| Compound | Symmetry | System | Theory | Remark | Result |
|---|---|---|---|---|---|
| Y2NBr3 | C2/m | - | SevenNet-l3i5+D3(BJ) (machine-learned potential) | - | compression modulus 23 GPa |
| AlGa2CuSr (100) | I-4m2 | 6.3 Å film | PBEsol | doubtful | electronic density of states near the Fermi level (within about 0.2 eV) 0.466 states/eV per atom |
| NiPtFe4 | - | slab model of the (110) surface, about 8 Å thick (on the ordered crystal's own axes), with Co for the outermost Fe | r2SCAN | - | electronic density of states near the Fermi level (within about 0.2 eV) 0.651 states/eV per atom; spin polarization near the Fermi level -53.62 %; max. atomic spin moment ms 3.086 Bohr magnetons |
| PtFe2 | I41/amd | - | PBEsol | - | length of lattice vector a 3.687 angstrom; lattice parameter c 22.58 angstrom; density 13.28 g cm⁻³; average nearest-neighbor distance ⟨dNN⟩ 2.598 angstrom; smallest interatomic separation 2.593 angstrom |
| AlCu11 (10-10) | P-62m | 7.6 Å film | PBEsol | - | electron work function 4.54 eV |
| Ni5CoCr2 | I4/mmm | - | r2SCAN | doubtful | enthalpy of formation 0.05 eV/atom |
| LaTa6Sn6 | P6/mmm | neutral Ta vacancy, 26-atom cell, from the pure elements | HSE06 | doubtful: it includes the strain energy of another functional's geometry | formation energy E_f 2.49 eV |
| Ni2Co | - | slab model of the (0001) surface, about 12 Å thick ({111} on the underlying cubic axes) | BLYP | - | electron work function 4.46 eV |
| YCoGe2 | Cmcm | - | PET-OMat-S (machine-learned potential) | - | enthalpy of formation -0.65 eV/atom |
| rock-salt yttrium phosphide | Fm-3m | tellurium replacing phosphorus, 1 in 16 | LAK | doubtful: it includes the strain energy of another functional's geometry | ΔE_sub 0.62 eV |
| ordered Zr0.5Ti0.5Se1.5Te0.5 | P3m1 | neutral tellurium monovacancy, 54-atom cell | HISS | - | electronic density of states near the Fermi level (within about 0.4 eV) 0.223 states/eV per atom |
| SnBa2Te3 | C2/c | - | PBEsol | without LO-TO splitting | ω_max(Γ) 117 1/cm |